PdBa4SBr2 (P2/m)
functional: r²SCAN+rVV10
volume per atom: 35.6 A^3/atom

SnAgCu (Immm)
functional: r²SCAN
volume per atom: 18.2 A^3/atom